Pt at the Cu(111)/TiN(111) coincidence interface with N-terminated TiN, one solute atom per 0.66 nm², matched at 4:3 surface cells, rotated by 30°, TiN strained by -2.4% and -2.4%
functional: DFT (PBEsol)
remark: not checked against measurements; an idealized interface, with no sites tried inside the TiN
segregation energy at the most stable site, relative to a substitutional site in bulk Cu (negative = favorable segregation): -0.01 eV

indium impurity at the CSL Σ9 (221)[1-10] symmetric tilt boundary in fcc copper, substituting on the most compressed Cu site, one solute atom per 0.77 nm²
functional: r2SCAN meta-GGA
remark: this method missed its lab check
segregation energy relative to a substitutional site in bulk Cu (negative = favorable segregation): 0.11 eV

Ag at the coincidence interface of Cu(111) with Ru(0001), one solute atom per 0.72 nm², matched at 13:12 surface cells, rotated by 16.1°, Ru strained by -2.7% and -2.7%
functional: DFT (PBEsol)
remark: not checked against measurements; an idealized interface, with no sites tried inside the Ru
segregation energy at the most stable site, relative to a substitutional site in bulk Cu (negative = favorable segregation): -0.03 eV

Ti at the Cu/TaN coincidence phase boundary, (111) plane of Cu against the Ta-terminated (0001) plane of WC-type TaN, one solute atom per 0.66 nm², matched at 4:3 surface cells, rotated by 30°, TaN strained by -0.6% and -0.6%
functional: RPBE
remark: not checked against measurements; an idealized interface, with no sites tried inside the TaN
segregation energy at the most stable site, relative to a substitutional site in bulk Cu (negative = favorable segregation): -0.36 eV

S at the coincidence interface of Cu(111) with Si-terminated 3C-SiC(111), one solute atom per 0.72 nm², matched at 13:9 surface cells, rotated by 13.9°, SiC strained by -1.4% and -1.4%
functional: DFT (PBEsol)
remark: not checked against measurements; an idealized interface, with no sites tried inside the SiC
segregation energy at the most stable site, relative to a substitutional site in bulk Cu (negative = favorable segregation): -1.15 eV